DFT results

2H-WSe2 (P63/mmc), N on Se's site next to Re on W's site, 2H polytype, at the measured lattice, charge 0 by r2SCAN (remark: such values missed their lab check, which had only other elements) → Se 3d core-electron binding energy shift ΔCEBE referenced to defect-free bulk (initial-state model, mean of 2 atoms at a distance of 4.2 Å from the defect centre) -0.10 eV, W 4f binding energy shift relative to defect-free bulk in the initial-state approximation (single atom 4.2 Å from the defect centre) 0.10 eV